## Y3MnRh8 (R3m)
r2SCAN meta-GGA results
principal EFG component V_zz at the Mn site: -0.81 ×10²¹ V/m²
Mn quadrupolar asymmetry parameter η_Q: 0.26
abs(C_Q) for Mn: 6.42 MHz
highest nuclear quadrupole resonance frequency of manganese: 1.90 MHz

## Al4 Au1 Ga3 La2 (P-4m2)
r2SCAN meta-GGA results
abs. cross section per particle volume (small sphere in water, 400–700 nm): 12 μm²/μm³
abs. cross section per particle volume (small sphere in water, 700–1350 nm): 3.8 μm²/μm³

## Mn(H2PO4)2·2H2O (P2_1/c)
r2SCAN+U+rVV10 results
stiffness matrix element C44: 33.0 GPa
stiffness matrix element C55: 23.6 GPa
stiffness matrix element C66: 23.4 GPa
stiffness matrix element C15: -13.0 GPa
stiffness matrix element C25: -8.2 GPa
stiffness matrix element C35: -18.4 GPa

## Sc7Mg2 (P-31m)
r2SCAN meta-GGA results
interband contribution to ε_2 at 0.5 eV: 62
interband contribution to ε_2 at 0.75 eV: 48
interband contribution to ε_2 at 1 eV: 47
interband contribution to ε_2 at 1.25 eV: 29
interband contribution to ε_2 at 1.5 eV: 21
interband contribution to ε_2 at 2 eV: 14

## Ca1 Co1 O10 Si4 (Ccce)
r2SCAN+U shifted to the HSE06 gap results
photon energy hν at the 1 per micron onset of direct absorption: 5.86 eV
computed absorption onset relative to the band gap: 1.23 eV
photon energy hν at the 10 per micron onset of direct absorption: 7.27 eV
direct absorption coefficient at 589 nm: 0.00 per μm
η_max of an ideal 0.5 μm thick solar cell (direct transitions only): 0.0 %

## Be1 Ce1 N3 Pu1 (P2_1/m)
r2SCAN meta-GGA results
ΔE_f: -1.41 eV/atom

## Ga1 Mn2 Ta1 (P4/mmm)
r2SCAN meta-GGA results
principal EFG component V_zz at the Mn site: -1.50 ×10²¹ V/m²
Mn quadrupolar asymmetry parameter η_Q: 0.00
abs(C_Q) for Mn: 11.9 MHz
highest nuclear quadrupole resonance frequency of manganese: 3.58 MHz
principal EFG component V_zz at the Ta site: 13.2 ×10²¹ V/m²
Ta quadrupolar asymmetry parameter η_Q: 0.00

## Bi1 F6 Ga1 (R-3)
r2SCAN meta-GGA results
electron density-of-states effective mass: 0.81 m₀
300 K effective density of conduction-band states N_C: 1.8e+19 cm^-3
CB1–CB2 separation: 1.63 eV
effective mass of holes: 2.8 m₀
effective hole mass for density of states calculations: 7.3 m₀
effective valence band density of states (300 K): 5e+20 cm^-3

## Au2 Pd3 Sn8 (Cmmm)
r2SCAN meta-GGA results
maximum ρλ over the transport axes: 13.6 ×10⁻¹⁶ Ω m²

## Cl1 La1 O2 Pb1 (P2_1/m)
r2SCAN shifted to the HSE06 gap results
photon energy hν at the 1 per micron onset of direct absorption: 4.40 eV
computed absorption onset relative to the band gap: 0.16 eV
photon energy hν at the 10 per micron onset of direct absorption: 5.00 eV
direct absorption coefficient at 589 nm: 0.00 per μm
η_max of an ideal 0.5 μm thick solar cell (direct transitions only): 0.0 %

## Nd[B(OH)4](SO4)·2H2O (P2_1/m)
r2SCAN+rVV10 results
ΔE_f: -1.73 eV/atom

## C16H10HgN4O2 (P-1)
r2SCAN+rVV10 results
⟨V_Bader⟩(Hg): 23.0 Å³
⟨V_Bader⟩(C): 9.3 Å³
⟨V_Bader⟩(O): 17.3 Å³
⟨V_Bader⟩(N): 13.8 Å³
⟨V_Bader⟩(H): 6.7 Å³

## La8Bi4AsTe3 (R-3m)
r2SCAN+rVV10 results
electron occupation of the 5d subshell per lanthanum atom: 2.0
electron occupation of the 4f subshell per lanthanum atom: 0.2
occupied La 4f band center relative to the Fermi level: -1.90 eV
electron occupation of the 6s subshell per bismuth atom: 1.6
occupied Bi 6s band center relative to the Fermi level: -10.79 eV
electron occupation of the 6p subshell per bismuth atom: 3.7

## TiWCr4 (F-43m)
r2SCAN meta-GGA results
electron occupation of the 3d subshell per titanium atom: 2.8
occupied Ti 3d band center relative to the Fermi level: -2.07 eV
electron occupation of the 5d subshell per tungsten atom: 4.9
occupied W 5d band center relative to the Fermi level: -2.64 eV
electron occupation of the 3d subshell per chromium atom: 5.2
occupied Cr 3d band center relative to the Fermi level: -2.30 eV

## Cs3 I9 Y2 (P6_3/mmc)
r2SCAN+rVV10 results
E above hull: 1 meV atom⁻¹
cohesive energy: 3.45 eV/atom
mass density: 4.48 g/cm3
SOC-corrected formation energy: -1.713 eV/atom

## K (Im-3m)
r2SCAN meta-GGA results
compression modulus: 4 GPa
expt.: bulk modulus 3.1 GPa (293 K)